| Compound | Symmetry | Case | Method | Remark | Result |
|---|---|---|---|---|---|
| orthorhombic PtSi | Pnma | Re_Pt, 1-in-16 replacement | r²SCAN | - | density of electronic states g(E) within roughly 0.4 eV on either side of the Fermi level 0.231 states/eV per atom |
| Co3Si | P6_3/mmc | Ge_Si, 1-in-6 replacement | HISS | - | density of electronic states g(E) within roughly 0.4 eV on either side of the Fermi level 0.453 states/eV per atom |
| PdSe2 | Pa-3 | Ge substituting for Pd, 1 in 8 | r²SCAN | - | a-axis lattice constant 6.292 Å; average bond length at the dopant site (6 nearest neighbors) 2.788 Å; relative change in mean atomic volume 2.670 % |
| V7Pt | Im-3m | Al_Pt, 1-in-4 replacement | r²SCAN | - | a-axis lattice constant 5.979 Å; average bond length at the dopant site (8 nearest neighbors) 2.580 Å; relative change in mean atomic volume 0.138 % |
| Ba2CuGa3Al4 | P-4m2 | V_Ga[0] (5-fold site), 30-site supercell, all Δμ = 0 relative to the elemental phases | HSE06 | doubtful: it includes the strain energy of another functional's geometry | formation energy 1.76 eV |
| MgTi4Rh5 | P4/mmm | - | r²SCAN | - | cell volume per atom 14.8 Å^3/atom |
| EuPtGe3 | I4mm | (100) surface, 8.9 Å film | HSE06 | - | spin polarisation near the Fermi level 11.11 %; highest spin moment of any atom 6.951 μ_B |
| In5GaN3PAs2 | Cm | - | r²SCAN | - | mean In NN distance 2.242 Å; mean Ga NN distance 1.948 Å |
| ordered TaAs0.4P0.6 | P-6m2 | B_P (site 2 of 2), 1-in-9 replacement | GGA-PBEsol | - | density of electronic states g(E) within roughly 0.4 eV on either side of the Fermi level 0.391 states/eV per atom |
| Ga4N3As | Pm | V_Ga[0] (site 7 of 8), 32-site supercell, all Δμ = 0 relative to the elemental phases | r²SCAN | - | formation energy 1.80 eV |
| Ni4CuIn | F-43m | Zn_Ni, 1-in-16 replacement | vdW-DF | not the ground state; doubtful | density of electronic states g(E) within roughly 0.4 eV on either side of the Fermi level 0.973 states/eV per atom |
| Hf2ZnC | R-3m | (11-20) facet, 9.7 Å slab | LDA | - | E_vac − E_F 3.01 eV |
| Hf2Se | - | thin (0001)-oriented layer, approx. thickness 12 Å, Ti instead of the outermost Hf | r²SCAN | - | magnetization M 0.38 Bohr magnetons per atom |
| rock-salt YSb | - | (001) facet, 12.2 Å slab | GGA-PBEsol | - | density of electronic states g(E) within roughly 0.2 eV on either side of the Fermi level 0.134 states/eV per atom |
| LaRhPF | P4/nmm | (101) facet, 10.7 Å slab | GGA-PBEsol | - | γ_surf 1.15 J/m2 |
| Sc4TiIn5 | P4/mmm | - | PET-OMat-S (machine-learned potential) | - | cell volume per atom 21.8 Å^3/atom |
| BaMoWO6 | P312 | - | r²SCAN | - | crystallographic density D_x 6.112 g/cm³; mean nearest-neighbour (NN) spacing 2.033 Å; a-axis lattice constant 5.367 Å; unit-cell edge length c 5.588 Å; average distance d_avg from W to the 6 nearest atoms 1.937 Å; average distance d_avg from Mo to the 6 nearest atoms 2.017 Å |
| FePd5Cu6 | Immm | (001) facet, 17.2 Å slab | WC | - | density of electronic states g(E) within roughly 0.2 eV on either side of the Fermi level 0.595 states/eV per atom; spin polarisation near the Fermi level -40.37 %; highest spin moment of any atom 3.219 μ_B |
| Hf2Ti4SiGeO16 | Immm | - | PBEsol0 | doubtful: it includes the strain energy of another functional's geometry | alloy formation enthalpy from the Cmmm parent compounds HfTi2GeO8 and HfTi2SiO8 1.843 meV per atom |
| Ta3Nb4CN6 | P3m1 | - | GAM | - | density of electronic states g(E) within roughly 0.4 eV on either side of the Fermi level 0.271 states/eV per atom |
| MgMnP | P4/nmm | (100) facet, 5.6 Å slab | HSE06 | - | computed bandgap energy 0.00 eV |
| infinite-layer CaCuO2 | - | Mg_Cu, Mg doping level: 25% | r²SCAN | - | density of electronic states g(E) within roughly 0.4 eV on either side of the Fermi level 0.151 states/eV per atom |
| PtSbSe | Pmn2_1 | (010) facet, 10.3 Å slab | optB88-vdW | - | E_vac − E_F 4.36 eV |
| Ga3TeSeS | - | Al_Ga (next to 1 Ga, 1 S and 2 Te) in a sheet, Al doping level: 8.33% | HISS | doubtful: the k-mesh, or the interpolation on it, may be too coarse | conduction band minimum below the vacuum level 3.39 eV |